Simulation summary

We ran TM on MgMn<sub>2</sub>B<sub>2</sub> in I4/mmm and found that its magnetic moment per atom is 0.2 Bohr magnetons per atom.
When ZrTi3Co2Pb2 in Pm is calculated with r2SCAN meta-GGA, the calculated density is 8.639 g/cc, the mean nearest-neighbour distance is 2.463 Å, the lattice parameter a is 5.669 Å, the lattice constant b is 3.885 Å, the c is 6.698 Å and the lattice angle β of the conventional cell is 91.55 °.
We ran AM05 on MgMnF<sub>6</sub> in P312 (remark: doubtful) and found that its electron band mass is 5.03 m_e.
When Gd<sub>3</sub>S<sub>2</sub>F<sub>4</sub> in I4/mmm is calculated with DFT (PBEsol), the volume is 16 Å³/atom.
We ran MGGAC on Ba<sub>2</sub>ZnO<sub>3</sub> in Immm and found that its electron band mass is 0.63 m_e.
When an atomically thin sheet of AgF (in-plane ε<sub>xx</sub> = ε<sub>yy</sub> = +2%) is calculated with HSE06 hybrid DFT, the theoretical energy gap is 1.9 eV.
When Hf<sub>6</sub>CN<sub>2</sub> in P-31m is calculated with DFT-LDA, the density of states N(E) averaged over approximately E<sub>F</sub> ± 0.2 eV is 0.883 states/eV per atom.
When MnFe4Co2Pt in I4/mmm is calculated with r2SCAN meta-GGA, the lowest zone-center optical phonon frequency (negative if imaginary) is 120.8 cm^-1.
In experiments on Co (P4132), a = 6.097 Å (ε (β-Mn type)). In experiments on Co (hexagonal, P63/mmc), the density is 8.9 g/cm³ (298 K). We ran DFT (PBEsol) on Co in P4132 and found that its lattice parameter a is 5.963 Å, its calculated density is 9.231 g/cc, its mean nearest-neighbour distance is 2.340 Å, its shortest bond length from Co to its first coordination sphere is 2.259 Å and its longest center-to-vertex distance in the Co coordination polyhedron is 2.572 Å.
We ran DFT (PBEsol) on Rb2Pt3S4 in Fmmm (-1% biaxial strain in the (001) plane) and found that its theoretical energy gap is 1.3 eV.
In the lab, Kr (solid) shows a band gap of 11.6 eV (direct). When Kr in Fm-3m is calculated with DD-r2SCANH, the theoretical energy gap is 12.2 eV.
We ran DFT (PBEsol) on Zn<sub>2</sub>SnSiO<sub>6</sub> in R3 and found that its volume is 10 Å³/atom.
When ZrRuFeSn in F-43m (keeping the ZrRuFeGe lattice) is calculated with SevenNet-0 (machine-learned potential), the arithmetic mean of the Voigt and Reuss shear moduli is 27.27 GPa, the Hill-averaged Young's modulus is 79.15 GPa, the elastic tensor component C<sub>11</sub> is 274.7 GPa, the elastic tensor component C<sub>12</sub> is 267.7 GPa, the elastic tensor component C<sub>44</sub> is 75.06 GPa and the ν<sub>H</sub> is 0.451.
We ran r2SCAN meta-GGA on Ti<sub>5</sub>WRu<sub>4</sub> in P4/mmm (keeping the V<sub>5</sub>WRu<sub>4</sub> lattice) and found that its density of states N(E) averaged over approximately E<sub>F</sub> ± 0.2 eV is 0.449 states/eV per atom, its arithmetic mean of the Voigt and Reuss shear moduli is 130.0 GPa, its Hill-averaged Young's modulus is 341.8 GPa, its elastic tensor component C<sub>11</sub> is 511.3 GPa, its elastic tensor component C<sub>12</sub> is 218.8 GPa and its elastic tensor component C<sub>13</sub> is 194.9 GPa.
When Sn3S2SeTe3 in R3 is calculated with r2SCAN+D3(BJ) (remark: doubtful: two programs disagree under rev-vdW-DF2), the c is 19.08 Å.
We ran HSE06 hybrid DFT on Cu<sub>4</sub>Cd<sub>3</sub>SnBi<sub>4</sub> in P-43m and found that its theoretical energy gap is 0.0 eV.
When Sr<sub>2</sub>Mg<sub>2</sub>AgAu<sub>3</sub>Zn<sub>2</sub> in C2 is calculated with DFT (PBEsol), the density of states N(E) averaged over approximately E<sub>F</sub> ± 0.2 eV is 0.468 states/eV per atom.
When Sr<sub>2</sub>LuInTe<sub>4</sub> in P2/m (P2/m configuration, 46% heteroatomic pairs) is calculated with PET-OMat-S (machine-learned potential), the volume is 35 Å³/atom.
When Pb2Cd3SeTe4 in I4mm (at 4.5 GPa) is calculated with MACE-MPA-0 (machine-learned potential), the volume is 28 Å³/atom.
When CuSbN2 in I-42d is calculated with PBEsol+D3, the lowest zone-center optical phonon frequency (negative if imaginary) is 63.53 cm^-1.
When V<sub>5</sub>CuC<sub>2</sub> in Immm is calculated with PET-MAD-S 1.6 (machine-learned potential), the arithmetic mean of the Voigt and Reuss shear moduli is 87.64 GPa, the Hill-averaged Young's modulus is 230.1 GPa, the ν<sub>H</sub> is 0.313, the polycrystalline longitudinal sound velocity is 7.074 km s⁻¹, the transverse sound velocity v<sub>t</sub> of the polycrystalline aggregate is 3.692 km s⁻¹ and the θ<sub>D</sub> from elastic constants is 552.1 K.
When HT-TiPtGe in Pnma (+1.5% shear strain between [001] and [100]) is calculated with TM (remark: doubtful: the average over energy may be far from the value at the Fermi level itself, and can even change the other way), the density of states N(E) averaged over approximately E<sub>F</sub> ± 0.4 eV is 0.449 states/eV per atom.
We ran vdW-DF-cx on TaP in I4<sub>1</sub>md (under biaxial strain of -3% in the (100) plane) and found that its volume is 15 Å³/atom.
When Zr<sub>2</sub>IrCo in R-3m (keeping the Ti<sub>2</sub>IrCo lattice) is calculated with r2SCAN meta-GGA, the magnetic moment per atom is 0.0 Bohr magnetons per atom.
When Mn<sub>3</sub>NbZn<sub>8</sub> in P3m1 is calculated with vdW-DF2, the density of states N(E) averaged over approximately E<sub>F</sub> ± 0.4 eV is 0.618 states/eV per atom and the spin polarization ratio near the Fermi energy is -41.58 %.
We ran r2SCAN meta-GGA on CsRbNbCl<sub>4</sub>Br<sub>2</sub> in I-4m2 (+3% uniaxial deformation along [001]) and found that its mean transverse strain ε<sub>trans</sub> is -0.818 %.
We ran DFT-LDA on MnAu<sub>2</sub>Sn in Fm-3m and found that its magnetic moment per atom is 1.0 Bohr magnetons per atom.
We ran PET-OMat-S (machine-learned potential) on CoNi<sub>4</sub>Pd<sub>3</sub> in Cmmm and found that its arithmetic mean of the Voigt and Reuss shear moduli is 74.95 GPa, its Hill-averaged Young's modulus is 197.0 GPa, its ν<sub>H</sub> is 0.314, its polycrystalline longitudinal sound velocity is 5.237 km s⁻¹, its transverse sound velocity v<sub>t</sub> of the polycrystalline aggregate is 2.725 km s⁻¹ and its θ<sub>D</sub> from elastic constants is 390.1 K.
We ran r2SCAN meta-GGA on TiAgPtAl in I-4m2 (keeping the TiCoPtAl lattice) and found that its density of states N(E) averaged over approximately E<sub>F</sub> ± 0.2 eV is 0.337 states/eV per atom and its Fermi velocity averaged over the Fermi surface is 2.545 10⁵ m/s.
In the lab, unstrained BaMoO4 (scheelite, I41/a) shows an optical gap of 4.47 eV (powder, ball-milled 30 min at 850 rpm, crystallite size 27 nm, UV-Vis absorption). We ran B3PW91 on scheelite-type BaMoO<sub>4</sub> in I4<sub>1</sub>/a (under biaxial strain of -1.5% in the (001) plane) and found that its theoretical energy gap is 6.0 eV.
We ran vdW-DF3-opt2 on NaAu<sub>3</sub>ZrTe<sub>4</sub> in P-43m and found that its volume is 31 Å³/atom.
We ran HSE06 hybrid DFT on Zr<sub>3</sub>TiO<sub>8</sub> in P-43m (+2.4% (001) biaxial strain, out-of-plane dimension fixed) and found that its mean nearest-neighbour distance is 2.004 Å, its shortest bond length from Zr to its first coordination sphere is 2.091 Å and its longest center-to-vertex distance in the Zr coordination polyhedron is 2.424 Å.